DFT results

zinc-blende cadmium sulphide [F-43m], under +6.75% shear between [001] and [110] by PBEsol+D3(BJ) -> E_strain 8.637 meV atom⁻¹, tangential stress 1.707 GPa
GeS2 [Fdd2], +4.5% shear strain between [001] and [010] by PBEsol -> E_strain 0.983 meV atom⁻¹, tangential stress 0.249 GPa
zinc-blende mercuric selenide, (110) biaxial strain, ε = +2% by PBEsol+D3 -> E_strain 4.452 meV atom⁻¹, average in-plane stress (σxx + σyy)/2 (tensile > 0) 1.414 GPa
Al3P2As [Imm2], biaxially strained by +1.6% in the (001) plane, cell otherwise fixed by GFN1-xTB (tight binding) -> E_strain 5.045 meV atom⁻¹, average in-plane stress (σxx + σyy)/2 (tensile > 0) 2.256 GPa
aluminum arsenide [P42/mnm], uniaxial strain ε = -2.4% along [110] by PBEsol -> E_strain 2.874 meV atom⁻¹, uniaxial stress (+ tensile, − compressive) -1.554 GPa
gallium aluminum nitride GaAl4N5 [Immm], uniaxial strain ε = -3% along [010] by PBEsol -> E_strain 9.007 meV atom⁻¹, uniaxial stress (+ tensile, − compressive) -11.69 GPa
RuAl2 intermetallic [I4/mmm], uniaxial strain ε = +1.5% along [001] by PET-OMAD-S (machine-learned potential) -> E_strain 1.782 meV atom⁻¹, uniaxial stress (+ tensile, − compressive) 2.711 GPa
beta-SrGeP2O8, uniaxial strain ε = +1% along [010] by PBEsol -> E_strain 0.826 meV atom⁻¹, uniaxial stress (+ tensile, − compressive) 2.165 GPa
HfCu2 intermetallic [P6/mmm], (0001) biaxial strain, ε = +2.25% by r²SCAN (remark: doubtful) -> E_strain 11.68 meV atom⁻¹
Li3H3I2ClBr3 [Cm], (001) biaxial strain, ε = +1% by AM05 -> E_strain 0.338 meV atom⁻¹, average in-plane stress (σxx + σyy)/2 (tensile > 0) 0.214 GPa
titanium vanadium molybdenum oxide TiV2MoO6 [R3], (11-20) biaxial strain, ε = +2.4% by PET-OMat-S (machine-learned potential) -> E_strain 7.473 meV atom⁻¹, average in-plane stress (σxx + σyy)/2 (tensile > 0) 4.909 GPa
ZnGa4P4S [R3m], (11-20) biaxial strain, ε = +1.5% by r²SCAN -> E_strain 5.188 meV atom⁻¹, average in-plane stress (σxx + σyy)/2 (tensile > 0) 2.698 GPa
CuBS2 [I-42d], +3% biaxial strain in the (110) plane, other dimensions held by PET-OMat-S (machine-learned potential) -> E_strain 20.30 meV atom⁻¹, average in-plane stress (σxx + σyy)/2 (tensile > 0) 7.110 GPa
YScGe2O7 [C2], (001) biaxial strain, ε = -1.6% by PBEsol -> E_strain 4.002 meV atom⁻¹, average in-plane stress (σxx + σyy)/2 (tensile > 0) -3.105 GPa
Li7TaO6 [R3], +2.4% uniaxial strain along [0001] by PET-MAD-S 1.6+D3(BJ) (machine-learned potential) -> E_strain 2.487 meV atom⁻¹, uniaxial stress (+ tensile, − compressive) 3.727 GPa
hexagonal diamond Si [P63/mmc], +2% biaxial strain in the (11-20) plane by LDA -> E_strain 10.39 meV atom⁻¹, average in-plane stress (σxx + σyy)/2 (tensile > 0) 4.170 GPa
potassium indium oxide KInO2 [P63/mmc], (11-20) biaxial strain, ε = +2% by r2SCAN+D4 -> E_strain 6.798 meV atom⁻¹, average in-plane stress (σxx + σyy)/2 (tensile > 0) 3.691 GPa
InAlPSb [Pmm2], (001) biaxial strain, ε = -2% by SevenNet-l3i5+D3(BJ) (machine-learned potential) -> E_strain 5.518 meV atom⁻¹, average in-plane stress (σxx + σyy)/2 (tensile > 0) -1.641 GPa
MgGeP2O8 [C2/m], uniaxial strain ε = +2% along [001] by r²SCAN -> E_strain 1.435 meV atom⁻¹, uniaxial stress (+ tensile, − compressive) 2.157 GPa
Ga3BP4 [P-4m2], (001) biaxial strain, ε = +2.25% by OFR2 -> E_strain 9.493 meV atom⁻¹, average in-plane stress (σxx + σyy)/2 (tensile > 0) 3.529 GPa
stannous oxide [Pmn21], under +2.4% shear between [100] and [001] by r2SCAN+rVV10 -> E_strain 0.984 meV atom⁻¹, tangential stress 0.692 GPa
La3AlO [Pm-3m], +1.12% shear strain between [110] and [001] by PET-MAD-S 1.6 (machine-learned potential) -> E_strain 0.423 meV atom⁻¹, tangential stress 0.465 GPa
HgZn2SeTe2 [Imm2], uniaxial strain ε = -0.5% along [010] by BEEF-vdW -> E_strain 0.122 meV atom⁻¹, uniaxial stress (+ tensile, − compressive) -0.248 GPa
InGaZnO4 [R3m], -1% biaxial strain in the (0001) plane by vdW-DF-C09 -> E_strain 1.877 meV atom⁻¹, average in-plane stress (σxx + σyy)/2 (tensile > 0) -2.630 GPa
LaPdGe2Si [I4mm], (100) biaxial strain, ε = +2% by AM05 (remark: doubtful) -> E_strain 5.259 meV atom⁻¹
NiIn2 intermetallic [Fm-3m], (001) biaxial strain, ε = +2% by SevenNet-l3i5 (machine-learned potential) -> E_strain 5.525 meV atom⁻¹, average in-plane stress (σxx + σyy)/2 (tensile > 0) 2.143 GPa
hafnium(IV) nitride [C2/m], (001) biaxial strain, ε = -0.75% by PBEsol -> E_strain 1.895 meV atom⁻¹, average in-plane stress (σxx + σyy)/2 (tensile > 0) -3.159 GPa
Au2HgGeTe4 [I-42m], uniaxial strain ε = +0.5% along [100] by HSE06 -> E_strain 0.073 meV atom⁻¹, uniaxial stress (+ tensile, − compressive) 0.154 GPa
gallium aluminum nitride GaAlN2 [R3m], biaxially strained by +2% in the (10-10) plane, cell otherwise fixed by PET-OMat-S (machine-learned potential) -> E_strain 12.04 meV atom⁻¹, average in-plane stress (σxx + σyy)/2 (tensile > 0) 8.238 GPa
NaMg2AlS4 [I-42m], +2.4% biaxial strain in the (100) plane by r2SCAN+D3(BJ) -> E_strain 5.052 meV atom⁻¹, average in-plane stress (σxx + σyy)/2 (tensile > 0) 1.478 GPa
CdNiC2O6 [R-3], (0001) biaxial strain, ε = +1% by SevenNet-0 (machine-learned potential) -> E_strain 1.276 meV atom⁻¹, average in-plane stress (σxx + σyy)/2 (tensile > 0) 1.945 GPa
Al4P2AsSb [R3m], biaxially strained by +3% in the (0001) plane, cell otherwise fixed by r²SCAN -> E_strain 22.43 meV atom⁻¹, average in-plane stress (σxx + σyy)/2 (tensile > 0) 4.862 GPa